PBEsol run on Mg4S2SeTe (I-42m) finished: static dielectric constant ε0 = 7.4